When an O atom (bonded to 1 In, 1 Ga and 1 Zn; 3.57 Å from the defect) at interstitial H (charge -1; as a hydroxyl; nearest metals Zn at 2.3 Å, Zn at 2.6 Å, In at 2.9 Å, In at 3.0 Å and In at 3.3 Å) in amorphous InGaZnO4 of low density (5.24 g/cm³) is calculated with LAK on r2SCAN geometries (remark: such values missed their lab check; a learned potential made the glass; metals trap two of the electrons, and in HSE06 such forms are almost never as stable as charge +1), the ¹⁷O quadrupolar coupling constant C_Q is 4.85 MHz.